Simulation summary

With MACE-MPA-0 (machine-learned potential), we obtain for MoTiN2 (space group P-3m1) a lowest zone-center optical phonon frequency (negative if imaginary) of 64.81 cm-1. With DFT-PBE, we obtain for AgAl5Se8 (space group F-43m) a volume of 22.5 Å³/atom. Experiment gives BP (cubic, F-43m) a density of 2.97 g/cm³. Calculations on wurtzite BP (space group P63mc) with PBE+D3(BJ) yield a lattice parameter a of 3.170 Å, a c of 5.259 Å, a mass density of 3.031 g cm⁻³, an average distance from each atom to its closest neighbor of 1.947 Å and a shortest interatomic distance involving B of 1.947 Å. Calculations on Fe2H3P3O9 (space group P6_3/m) with r2SCAN+rVV10 (remark: not the ground state) yield a magnetization M of 0.59 Bohr magnetons per atom.